{"formula": "Pt2CuAu6", "sg": "C2/m", "xc": "r2SCAN", "imaginary part of the interband dielectric function at 3 eV": 9.6, "imaginary part of the interband dielectric function at 5 eV": 5.3}
{"formula": "cubic BaRuZn3", "sg": "Pm-3m, cubic", "xc": "r2SCAN", "imaginary part of the interband dielectric function at 0.5 eV": 38, "imaginary part of the interband dielectric function at 0.75 eV": 42, "imaginary part of the interband dielectric function at 1 eV": 23, "imaginary part of the interband dielectric function at 1.25 eV": 7.8, "imaginary part of the interband dielectric function at 1.5 eV": 4.3, "imaginary part of the interband dielectric function at 2 eV": 8.2}
{"formula": "monoclinic Y6Sb3AsS2", "sg": "C2/m, monoclinic", "xc": "r2SCAN+rVV10", "imaginary part of the interband dielectric function at 0.5 eV": 1.3, "imaginary part of the interband dielectric function at 0.75 eV": 1.0, "imaginary part of the interband dielectric function at 1 eV": 1.4, "imaginary part of the interband dielectric function at 1.25 eV": 4.4, "imaginary part of the interband dielectric function at 1.5 eV": 5.2, "imaginary part of the interband dielectric function at 2 eV": 7.4}
{"formula": "orthorhombic Yb2CuGe6", "sg": "Amm2, orthorhombic", "xc": "r2SCAN", "imaginary part of the interband dielectric function at 0.5 eV": 103, "imaginary part of the interband dielectric function at 0.75 eV": 75, "imaginary part of the interband dielectric function at 1 eV": 46, "imaginary part of the interband dielectric function at 1.25 eV": 31, "imaginary part of the interband dielectric function at 1.5 eV": 29, "imaginary part of the interband dielectric function at 2 eV": 20}
{"formula": "Zr2AgGe2", "sg": "P4/mbm", "xc": "r2SCAN", "imaginary part of the interband dielectric function at 3 eV": 16, "imaginary part of the interband dielectric function at 5 eV": 11}
{"formula": "cubic SrIrAs", "sg": "P2_13, cubic", "xc": "r2SCAN", "imaginary part of the interband dielectric function at 3 eV": 11, "imaginary part of the interband dielectric function at 5 eV": 5.1}
{"formula": "orthorhombic Sc6Ni2Pd", "sg": "Immm, orthorhombic", "xc": "r2SCAN", "imaginary part of the interband dielectric function at 0.5 eV": 71, "imaginary part of the interband dielectric function at 0.75 eV": 42, "imaginary part of the interband dielectric function at 1 eV": 30, "imaginary part of the interband dielectric function at 1.25 eV": 31, "imaginary part of the interband dielectric function at 1.5 eV": 27, "imaginary part of the interband dielectric function at 2 eV": 20}
{"formula": "ZrCuIn", "sg": "F-43m", "xc": "r2SCAN", "imaginary part of the interband dielectric function at 0.5 eV": 23, "imaginary part of the interband dielectric function at 0.75 eV": 22, "imaginary part of the interband dielectric function at 1 eV": 22, "imaginary part of the interband dielectric function at 1.25 eV": 28, "imaginary part of the interband dielectric function at 1.5 eV": 22, "imaginary part of the interband dielectric function at 2 eV": 18}
{"formula": "orthorhombic Y2Ni4Sn3", "sg": "Cmce, orthorhombic", "xc": "r2SCAN", "imaginary part of the interband dielectric function at 3 eV": 12, "imaginary part of the interband dielectric function at 5 eV": 9.3}
{"formula": "cubic LaMgCuAu", "sg": "F-43m, cubic", "xc": "r2SCAN", "imaginary part of the interband dielectric function at 3 eV": 8.4, "imaginary part of the interband dielectric function at 5 eV": 7.0}
{"formula": "tetragonal BaCuIn2Sn", "sg": "I4mm, tetragonal", "xc": "r2SCAN", "imaginary part of the interband dielectric function at 3 eV": 14, "imaginary part of the interband dielectric function at 5 eV": 4.9}
{"formula": "Sc4Cu2GaAl", "sg": "R-3m", "xc": "r2SCAN", "imaginary part of the interband dielectric function at 0.5 eV": 69, "imaginary part of the interband dielectric function at 0.75 eV": 24, "imaginary part of the interband dielectric function at 1 eV": 12, "imaginary part of the interband dielectric function at 1.25 eV": 14, "imaginary part of the interband dielectric function at 1.5 eV": 19, "imaginary part of the interband dielectric function at 2 eV": 16}
{"formula": "YTiN2", "sg": "R-3m", "xc": "r2SCAN", "imaginary part of the interband dielectric function at 0.5 eV": 20, "imaginary part of the interband dielectric function at 0.75 eV": 13, "imaginary part of the interband dielectric function at 1 eV": 6.1, "imaginary part of the interband dielectric function at 1.25 eV": 4.4, "imaginary part of the interband dielectric function at 1.5 eV": 3.5, "imaginary part of the interband dielectric function at 2 eV": 2.4}
{"formula": "RhZn4Ga", "sg": "C2/c", "xc": "r2SCAN", "imaginary part of the interband dielectric function at 0.5 eV": 67, "imaginary part of the interband dielectric function at 0.75 eV": 42, "imaginary part of the interband dielectric function at 1 eV": 39, "imaginary part of the interband dielectric function at 1.25 eV": 35, "imaginary part of the interband dielectric function at 1.5 eV": 32, "imaginary part of the interband dielectric function at 2 eV": 29}
{"formula": "orthorhombic TaTe3", "sg": "Cmcm, orthorhombic", "xc": "r2SCAN+rVV10", "imaginary part of the interband dielectric function at 0.5 eV": 12, "imaginary part of the interband dielectric function at 0.75 eV": 13, "imaginary part of the interband dielectric function at 1 eV": 16, "imaginary part of the interband dielectric function at 1.25 eV": 13, "imaginary part of the interband dielectric function at 1.5 eV": 14, "imaginary part of the interband dielectric function at 2 eV": 14}
{"formula": "monoclinic AuInGa2", "sg": "P2_1/m, monoclinic", "xc": "r2SCAN", "imaginary part of the interband dielectric function at 0.5 eV": 58, "imaginary part of the interband dielectric function at 0.75 eV": 68, "imaginary part of the interband dielectric function at 1 eV": 72, "imaginary part of the interband dielectric function at 1.25 eV": 60, "imaginary part of the interband dielectric function at 1.5 eV": 47, "imaginary part of the interband dielectric function at 2 eV": 32}